| crystal | symmetry | functional | mean atomic volume [Å³ per atom] |
|---|---|---|---|
| Ag₂ZnAl₃ | P6₃/mmc, hexagonal | r2SCAN meta-GGA | 16.1 |